Computed values

Compound	Space group	Case	Method	Remark	Result	experiment
Co3Ag3Sn2	Pmm2	-	DFT-PBE	-	volume 16 Å³ per atom	-
hexagonal HfWN₂	P-6m2	ordering with P-6m2 symmetry, 62% of pairs unlike	DFT-PBE	-	calculated band gap 0.0 eV	-
tetragonal Sr₂MoWO₈	I-4	-	DFT-PBE	doubtful	electron effective mass 3.56 electron masses	-
hexagonal MnFeGe	P6₃/mmc	+1% (0001) biaxial strain, out-of-plane dimension fixed	DFT-PBEsol	-	density of states within about 0.2 eV of the Fermi level 0.828 states/eV per atom; spin polarisation near the Fermi level 0.20 %; largest spin moment on one atom 2.273 μB; energy relative to the unstrained cell 3.983 meV/atom; mean in-plane stress, positive in tension 5.247 GPa	-
trigonal SiC₂	P-3m1	(0001) in-plane biaxial strain of +1%	optB86b-vdW	-	volume 9 Å³ per atom	-
trigonal Hg₃SeTe₂	P-3m1	pressure: 1 GPa	PW91	doubtful	density of states within about 0.2 eV of the Fermi level 0.511 states/eV per atom	-
rhombohedral CdMnSeTe	R3m	-	DFT-PBEsol	not the ground state	magnetic moment 1.2 μB per atom	-
2H-SiC	P63mc	+0.75% shear strain between [1-100] and [0001]	DFT-PBE	-	hole mass (harmonic mean over directions) 0.709 m_e; energy relative to the unstrained cell 0.280 meV/atom; shear stress 1.137 GPa	unstrained SiC (6H, P63mc): hole mass = 1 m_e
WSe2	-	sheet	DFT-PBE	-	ionization energy 5.1 eV	-
hexagonal close-packed Pd	-	-	DFT-PBE	without LO-TO splitting	highest zone-center phonon 206 cm⁻¹	-
orthorhombic Ga₃PAs₂	Imm2	-	DFT-HSE06	doubtful: it includes the strain energy of another functional's geometry	energy relative to the Pmn21 order -1.007 meV/atom	-
tetragonal GeSi₅N₈	I-4	-	DFT-PBE	-	volume 10 Å³ per atom	-
trigonal Ti₃Nb₃C₄	P-3m1	pressure: 5 GPa	DFT-r2SCAN	-	volume 13 Å³ per atom	-
tetragonal AgInW₂O₈	I-4	-	DFT-PBE	-	electron effective mass 0.78 electron masses	-
K2PtC2	P-3m1	+3% uniaxial strain along [11-20]	DFT-r2SCAN	-	volume 24 Å³ per atom	-
InGaS₂	-	freestanding sheet, isotropic in-plane strain of -2%	DFT-PBE	-	mean distance to the nearest neighbour 2.443 Å; height between the outermost atoms 5.022 Å; shortest distance from S to its first shell of neighbours 2.389 Å; longest distance from S to its first shell of neighbours 2.498 Å	-
TiGePTe2	-	sheet	DFT-r2SCAN	doubtful	work function 5.0 eV	-
LiAsSe2	C2/m	started as C2/m	DFT-PBEsol	-	bulk modulus 31 GPa	-
CsCl-type CoAl	-	(110) in-plane biaxial strain of +0.5%	DFT-r2SCAN	without LO-TO splitting	highest zone-center phonon 349 cm⁻¹	-
monoclinic Sr₂RuNbO₆	C2/m	-	DFT-PBEsol	-	density of states within about 0.2 eV of the Fermi level 0.335 states/eV per atom; spin polarisation near the Fermi level -72.30 %; largest spin moment on one atom 0.747 μB	-
rhombohedral AgCuAl₂	R3m	(11-20) in-plane biaxial strain of -1%	DFT-PBE	-	lattice constant a 2.871 Å; lattice constant c 25.68 Å; density 6.064 g/cm³; mean distance to the nearest neighbour 2.637 Å; shortest distance from Cu to its first shell of neighbours 2.528 Å; longest distance from Cu to its first shell of neighbours 2.914 Å	-
monoclinic Ti₂HfCN₂	C2/m	-	BLYP	-	density of states within about 0.4 eV of the Fermi level 0.343 states/eV per atom	-
monoclinic B₂NAs	Cm	-	DFT (LDA)	-	volume 10 Å³ per atom	-
rhombohedral BaSnTe₂	R-3m	-	DFT (LDA)	doubtful	hole mass (harmonic mean over directions) 0.332 m_e	-